Simulation summary

At the r²SCAN level, substitutional N on the C site at the C-core 90° Shockley partial in SiC (space group F-43m) (Burgers vector 1/6⟨112⟩, line along ⟨110⟩, glide plane (111), core structure: glide set, with the double-period reconstruction, one defect per 12.3 Å of line) (remark: this method missed its lab check in Si) shows a binding energy to the dislocation in charge state +1 (positive = attractive) of 0.46 eV. According to HSE06 on r²SCAN geometries, interstitial Cu at the P core of the perfect 60° dislocation in InP (space group F-43m) (Burgers vector 1/2⟨110⟩, line along ⟨110⟩, glide plane (111), core structure: glide set, with a 5/7 ring and a single period, one defect per 16.7 Å of line) (remark: the same calculation in r2SCAN missed its lab check in Si; includes the potential of a charged line, which depends on the cell) has a binding energy to the dislocation in charge state +1 (positive = attractive) of 1.40 eV. At the HSE06 on r²SCAN geometries level, Ru_i at the 30° Shockley partial in Si (space group Fd-3m) (Burgers vector 1/6⟨112⟩, line along ⟨110⟩, glide plane (111), core structure: glide set, with its core atoms paired along the line, one defect per 15.4 Å of line) (remark: the same calculation in r2SCAN missed its lab check) shows an Eb to the dislocation (Eb > 0 attractive), EF − E_VBM = 0.16 eV of 0.41 eV and an Eb to the dislocation (Eb > 0 attractive), EF − E_VBM = 1.11 eV of 0.66 eV.